Simulation summary

CuIrS2 in R-3m / DFT (r2SCAN) / m_h* (ab plane): 1.0 m0 / c-axis hole effective mass: 0.58 m0
RbK2SbCl6 in R3 / r²SCAN+rVV10 / m_h* (ab plane): 13 m0 / c-axis hole effective mass: 11 m0
TbHoO2(CN2) in P3m1 / DFT (r2SCAN) / m_h* (ab plane): 2.8 m0 / c-axis hole effective mass: 3.3 m0
Ca2ZrS4 in Pbam / DFT (r2SCAN) / c-axis hole effective mass: 0.87 m0 / b-axis hole effective mass: 0.87 m0 / hole effective mass along [100]: 1.8 m0
Ba2LuWO6 in R-3m / r²SCAN+U / m_h* (ab plane): 3.7 m0 / c-axis hole effective mass: 2.5 m0
CoCl2·2H2O in C2/m / r²SCAN+U+rVV10 / c-axis hole effective mass: 0.54 m0
KLuNiO3 in Cmcm / r²SCAN+U / c-axis hole effective mass: 1.6 m0 / b-axis hole effective mass: 5.9 m0 / hole effective mass along [100]: 7.1 m0
Cd2P2Se6 in R-3 / r²SCAN+rVV10 / m_h* (ab plane): 0.62 m0
Na5BiSe4 in Immm / r²SCAN+rVV10 / hole effective mass along [100]: 0.50 m0 / b-axis hole effective mass: 0.79 m0
Ce2O2Te in I4/mmm / DFT (r2SCAN) / m_h* (ab plane): 4.5 m0 / c-axis hole effective mass: 2.7 m0
NaBiCdO4 in Imma / DFT (r2SCAN) / b-axis hole effective mass: 1.2 m0 / c-axis hole effective mass: 12 m0 / hole effective mass along [100]: 28 m0
RbHoSnI6 in P312 / r²SCAN+rVV10 / m_h* (ab plane): 4.8 m0 / c-axis hole effective mass: 3.7 m0
Na2Sn(PO4)2 in P-3 / DFT (r2SCAN) / m_h* (ab plane): 5.9 m0 / c-axis hole effective mass: 3.4 m0
MgMn2F6 in P4_2/mnm / r²SCAN+U / m_h* (ab plane): 2.9 m0 / c-axis hole effective mass: 30 m0
NaSrAmWO6 in Cm / DFT (r2SCAN) / c-axis hole effective mass: 3.9 m0 / effective mass of holes normal to the (100) plane: 13 m0 / b-axis hole effective mass: 16 m0
NaY(CO3)2 in C2/c / DFT (r2SCAN) / hole effective mass at 12° from [101]: 1.9 m0 / b-axis hole effective mass: 2.0 m0 / hole effective mass at 7° from [10−1]: 17 m0